{"formula": "reduced-density amorphous InGaZnO4 (ρ = 5.24 g cm⁻³)", "case": "O atom (bonded to 2 Ga and 1 Zn; 2.93 Å from the defect) at an O vacancy holding one H (charge +1; as H on metal; the missing O was bonded to 2 Ga and 1 Zn; nearest metals Ga at 1.8 Å, Ga at 1.9 Å, Zn at 2.6 Å, Zn at 3.0 Å and Zn at 3.2 Å)", "xc": "DFT (r2SCAN)", "remark": "such values missed their lab check; a learned potential made the glass", "quadrupole coupling C_Q of ¹⁷O [MHz]": 5.07, "field-gradient asymmetry η": 0.77}